1. a-Ga-Zn-O (cation ratio Ga:Zn = 5:1), Ga atom (neighbours O at 1.86, 1.87, 1.96 and 2.18 Å; H at 1.55 Å; nearest metal Ga at 2.77 Å; 1.55 Å from the defect) at interstitial H (charge -1; as H on metal; nearest metals Ga at 1.6 Å, Ga at 2.1 Å, Ga at 2.5 Å, Ga at 3.0 Å and Ga at 3.7 Å): LAK ΔSCF on r2SCAN geometries (remark: not checked against measurements; a learned potential made the glass; usually not the lowest form at this charge; includes a lasting rearrangement of the glass; without the cell's charged background, about 0.2 eV higher per unit of positive charge) core-level Ga 2p binding-energy shift (relative to its element's mean in the defect-free film) -0.44 eV
2. W solute at the fcc Ir Σ5 (001) twist grain boundary, most energetically favourable site, 1 impurity atom per 0.74 nm²: r2SCAN shortest W-Ir distance from the solute 2.63 Å, Bader charge of the W solute 1.38 e, Voronoi volume of the W solute 14.1 Å³
3. reaction C6H6* → cyclo[CCHCHCHCHCH]* + H* on Mo/Si-terminated tetragonal MoSi2(110): optB88-vdW//rev-vdW-DF2 (remark: the same calculation in rev-vdW-DF2 missed its lab check) activation barrier from the adsorbed reactant 0.92 eV, energy of the transition state relative to the gas-phase reactant 0.10 eV
4. a-Ga-Zn-O (cation ratio Ga:Zn = 2:1), Zn atom (bonded to 5 O; to 6 O without the defect; 3.72 Å from the defect) at interstitial H (charge -1; as a hydroxyl; nearest metals Ga at 2.5 Å, Zn at 2.5 Å, Zn at 2.5 Å, Zn at 2.6 Å and Ga at 2.7 Å): HSE06 on r2SCAN geometries (remark: such values missed their lab check; a learned potential made the glass; metals trap two of the electrons; includes a lasting rearrangement of the glass) quadrupole coupling C_Q of ⁶⁷Zn 23.6 MHz
5. initially bare rutile TiO2(110), after replacing 5.2 O per nm² by 2 Br each, 1.15 nm² cell: r2SCAN+rVV10 (remark: a rebuilt layer, which a real surface needn't reach; sensitive to the slab's thickness) highest occupied level of the slab's upper half (relative to vacuum) -7.50 eV, lowest unoccupied level of the slab's upper half (relative to vacuum) -5.95 eV
6. Pca2₁ Hf0.5Zr0.5O2 with 6.25% Sn on the cation sites, in-plane cell vectors of the polar phase's (111) plane scaled by 0% biaxial strain, own orientation of lowest energy, one special quasi-random Hf15Zr15Sn2O64 cell: r2SCAN (remark: not checked against measurements) shortest edge of the pseudocubic cell 5.045 Å, middle edge of the pseudocubic cell 5.078 Å, longest edge of the pseudocubic cell 5.277 Å
7. GeCl4/Si(111):H, with each top-layer Si bonded to a single H, molecular adsorbate, areal density 0.87 nm⁻²: ωB97M-V//r2SCAN+rVV10 (remark: not checked against measurements) adsorption energy (negative if bound) -0.35 eV
8. bare NiAl(110), ordered monolayer of the alkyne C10H18 (R-C≡CH → RCC* + ½ H2, R = octyl), 3.46 molecules per nm², 2 per cell: optB88-vdW on rev-vdW-DF2 geometries (remark: this kind of calculation missed its lab check; such changes were mostly too negative; noisy by about 0.05 eV) change in work function on coating -1.36 eV